* C6H8O4 (P-1): r2SCAN+rVV10 energy offset between the first and second valence bands 0.11 eV
* KCuZrS3 (Cmcm): r²SCAN modulus of rigidity (G) 27.6 GPa, modulus of elasticity 68.4 GPa, Poisson ratio 0.24, mass per unit volume 3.71 g/cm^3, bulk modulus under hydrostatic loading 39.3 GPa, elastic anisotropy index Aᵁ 2.4